formula, space group, method, result
Ca2FeSbO6, P21/m, r²SCAN+U, C44 107 GPa; C55 75.9 GPa; C66 90.6 GPa; C15 1.6 GPa; C25 2.6 GPa; C35 -2.2 GPa
Pd2PtGa8, C2/m, r²SCAN, "CIE L* 85; CIELAB a* (+ red, − green) 1; yellowness (b*) 2; colour coordinate C* (CIELAB) 3"
Cu2PdSiTe4, I-42m, r²SCAN+rVV10, real permittivity ε′ at 633 nm 2.8; imaginary permittivity ε″ at 633 nm 6.0
La4YAs5, I4/m, r²SCAN+rVV10, average Bader volume per La atom 22.6 Å^3; average Bader volume per Y atom 16.8 Å^3; average Bader volume per As atom 35.4 Å^3
Mg13Al14, Im-3m, r²SCAN, "unscreened Drude plasma frequency ħω_p 7.11 eV; energy of the lowest-lying plasmon 13.55 eV; negative of the ratio of the real to the imaginary part of the permittivity at 633 nm 2.5; opaque-surface solar absorptance α_sol 10 %; light transmittance τ_v of a 10 nm layer 14 %; mean ε2 over 800–2500 nm (interband only, no Drude term) 68"
ScTaRu2, P4/mmm, r²SCAN, plasma frequency 3.66 eV; √⟨v_F²⟩ 6.70 ×10⁵ m/s; figure of merit ρ_0λ 25.4 ×10⁻¹⁶ Ω m²; minimum plasma energy ħω_p 3.30 eV; largest intraband plasma frequency 3.84 eV; electrical resistivity times electron mean free path (ρ·λ) for transport along the best axis 23.6 ×10⁻¹⁶ Ω m²
V6CN3, R3, r²SCAN, plasma frequency 3.07 eV; √⟨v_F²⟩ 2.91 ×10⁵ m/s; figure of merit ρ_0λ 15.6 ×10⁻¹⁶ Ω m²; minimum plasma energy ħω_p 2.98 eV; largest intraband plasma frequency 3.23 eV; electrical resistivity times electron mean free path (ρ·λ) for transport along the best axis 14.2 ×10⁻¹⁶ Ω m²
Cd2GeSiP4, I-4, r²SCAN shifted to the HSE06 gap, refractive index in the long-wavelength limit 3.11; electronic part of the relative permittivity (ε_el) 9.65; optical constant n at 589 nm 3.58; optical anisotropy Δn in the long-wavelength limit 0.015; optical anisotropy Δn (589 nm) 0.063; direct optical absorption onset E_onset at 1 μm⁻¹ 2.35 eV